Calculated properties

formula & symmetry & method & result \\
\hline
Sb2O2Se & I4/mmm & DFT-r2SCAN & minimum antimony–oxygen bond distance d$_{min}$ 2.25 Å; minimum antimony–selenium bond distance d$_{min}$ 3.19 Å \\
IrPtZn$_2$ & P4/mmm & DFT-r2SCAN & spectral width of the indefinite-permittivity range 0.00 eV; interband ε$_2$ averaged over 800–2500 nm 28 \\
MnNi2Zn2 & C2/m & DFT-r2SCAN & real part ε$_1$ of the complex permittivity for 633 nm light -2.5; imaginary permittivity ε″ at 633 nm 18 \\
Sr4Ru3O12 & Pmn21 & DFT-r2SCAN & mean net atomic charge of Sr from Bader analysis 1.65 e; mean net atomic charge of Ru from Bader analysis 2.13 e; mean net atomic charge of O from Bader analysis -1.08 e \\
YbNi2Si2 & I4/mmm & DFT-r2SCAN & resistivity–mean free path product along the worst axis 15.1 ×10⁻¹⁶ Ω m² \\
RbCrF4 & C2/c & r2SCAN+U & theoretical E$_g$ (direct) 3.24 eV \\
Hf2Rh3In & P4/mmm & DFT-r2SCAN & PDOS(E$_F$) of hafnium 5d orbitals per eV per atom of Hf 0.46; PDOS(E$_F$) of rhodium 4d orbitals per eV per atom of Rh 0.48; PDOS(E$_F$) of indium 5s orbitals per eV per atom of In 0.094; PDOS(E$_F$) of indium 5p orbitals per eV per atom of In 0.26 \\
ordered SnI$_{0.5}$Cl$_{1.5}$ & C2/m & r2SCAN+rVV10 & number of electrons in occupied 5s states per Sn atom 1.9; VBM-referenced center of mass of the occupied Sn 5s partial DOS -4.70 eV; number of electrons in occupied 5p states per Sn atom 1.4; number of electrons in occupied 5p states per I atom 5.2; VBM-referenced center of mass of the occupied I 5p partial DOS -1.50 eV; number of electrons in occupied 3p states per Cl atom 5.4 \\
Ag$_3$Au$_2$Zn$_9$ & C2/m & DFT-r2SCAN & electronic density of states N(E$_F$) with SO coupling 0.23 per eV per atom \\
Rb2PbZnCl6 & R-3 & r2SCAN+rVV10 & distance to the convex hull 52 meV atom⁻¹; cohesion energy 3.21 eV per atom; crystallographic density D$_x$ 3.85 g cm⁻³; formation energy with SOC -1.750 eV per atom \\
GaNi$_3$Si$_4$Y$_2$ & P$\bar{4}$m2 & DFT-r2SCAN & absorption cross section per unit volume of a small sphere in water from 400 to 700 nm 14 μm²/μm³; absorption cross section per unit volume of a small sphere in water from 700 to 1350 nm 7.8 μm²/μm³ \\
CrCs$_2$F$_6$In & Fm$\bar{3}$m & r2SCAN+U & cell volume per atom 18.9 Å^3/atom \\